Relaxed structures from a DFT study of the recoil ejection of H from the surface of Si(110), with one H on each top Si atom, then modified (added H: 3.2 per nm²)

They can include metastable forms, forms that only their symmetry keeps from distorting, and reference structures, such as a clean host or a free molecule. Many lattices were held, and may come from another functional. Learned potentials proposed many of the starting structures, and made any amorphous part.

A slab (28 H and 60 Si atoms), relaxed in r2SCAN with the first 24 atoms held:
88
Lattice="11.531 0 0 0 10.8715 0 0 0 25.8" pbc="T T F"
H 0 0.874 2
H 3.844 0.874 2
H 7.687 0.874 2
H 1.922 3.203 2
H 5.766 3.203 2
H 9.609 3.203 2
H 0 6.309 2
H 3.844 6.309 2
H 7.687 6.309 2
H 1.922 8.639 2
H 5.766 8.639 2
H 9.609 8.639 2
Si 0 0 3.214
Si 3.844 0 3.214
Si 7.687 0 3.214
Si 1.922 4.077 3.214
Si 5.766 4.077 3.214
Si 9.609 4.077 3.214
Si 0 5.436 3.214
Si 3.844 5.436 3.214
Si 7.687 5.436 3.214
Si 1.922 9.513 3.214
Si 5.766 9.513 3.214
Si 9.609 9.513 3.214
Si 3.844 1.363 5.124
Si 7.688 1.358 5.131
Si 11.529 1.359 5.127
Si 1.92 2.718 5.127
Si 5.768 2.719 5.127
Si 9.609 2.719 5.127
Si -0.001 6.792 5.136
Si 3.844 6.795 5.126
Si 7.687 6.792 5.136
Si 1.922 8.151 5.127
Si 5.766 8.153 5.128
Si 9.609 8.15 5.126
Si 3.844 0.007 7.041
Si 1.922 4.08 7.044
Si 5.767 4.082 7.043
Si 9.609 4.079 7.047
Si 3.844 5.44 7.047
Si 1.927 9.516 7.041
Si 5.76 9.515 7.045
Si 9.608 9.501 7.048
Si 0 10.86 7.038
Si 7.687 10.863 7.048
Si 0.002 5.434 7.064
Si 7.687 5.437 7.065
Si 9.612 2.677 8.929
Si 0.005 1.339 8.956
Si 7.682 1.345 8.972
Si 3.844 1.377 8.952
Si 1.911 2.716 8.955
Si 5.775 2.719 8.955
Si 0.007 6.794 8.987
Si 3.841 6.804 8.965
Si 7.684 6.798 8.989
Si 9.614 8.143 8.972
Si 1.923 8.169 8.966
Si 5.763 8.165 8.969
H 9.621 3.517 10.159
Si 3.848 0.027 10.864
Si 1.934 4.062 10.873
Si 5.737 4.075 10.864
Si 3.833 5.409 10.852
Si 1.938 9.545 10.877
Si 5.759 9.545 10.879
Si 9.608 9.514 10.869
Si 7.694 10.869 10.9
Si 11.529 10.861 10.878
Si 0.232 5.64 11.026
Si 7.451 5.64 11.024
H 8.694 5.025 11.528
H 10.514 5.044 11.539
H 7.023 6.649 12.032
H 0.674 6.651 12.027
H 3.847 0.901 12.076
H 11.511 0.881 12.077
H 1.962 3.199 12.091
H 5.696 3.213 12.082
H 3.837 6.263 12.078
H 9.599 8.649 12.088
H 1.975 8.695 12.103
H 5.721 8.703 12.11
H 8.441 2.566 12.668
Si 7.862 1.218 12.902
H 6.542 1.365 13.564
H 8.766 0.471 13.815
